Calculated properties

Calculations on Mn4Co3Ni (space group I4/mmm) with r2SCAN yield an average interband ε₂ between 800 and 2500 nm of 22.
With r2SCAN, we obtain for SrCoGe (space group Pnma, No. 62) an energy separation to the next valence band of the same spin of 0.00 eV.
Calculations on LiMnF4 (space group I4_1md, No. 109) with r2SCAN + spin-orbit coupling yield a magnetocrystalline anisotropy constant of -0.86 MJ/m³, a magnetocrystalline anisotropy (MCA) of -0.36 meV per magnetic atom and a spin-only saturation magnetization μ₀M_s of 0.70 T.
Calculations on ScZrAgIn (space group F-43m, No. 216) with r2SCAN yield an electronic DOS at the Fermi energy of 0.44 per eV per atom.
With r2SCAN, we obtain for ordered Ta0.2Nb0.8Ir (space group P4/mmm, No. 123) a reflectivity for light of wavelength 450 nm of 60 %, a reflectivity for light of wavelength 550 nm of 56 %, a reflectivity for light of wavelength 633 nm of 50 % and a reflectivity for light of wavelength 650 nm of 49 %.
Calculations on Zr2Ti2Co2In5 (space group P2/m, No. 10) with r2SCAN yield a ρλ product along the least favorable axis of 97.3 ×10⁻¹⁶ Ω m².
Calculations on TaV2Se2S4 (space group P3m1) with r2SCAN+rVV10 yield a ρ of 5.29 g cm⁻³.
With r2SCAN+rVV10, we obtain for Tl2TeI2Cl4 (space group I4/m, No. 87) a mean Bader basin volume V_Bader of Tl of 31.7 Å³, a mean Bader basin volume V_Bader of Te of 18.7 Å³, a mean Bader basin volume V_Bader of I of 42.5 Å³ and a mean Bader basin volume V_Bader of Cl of 30.2 Å³.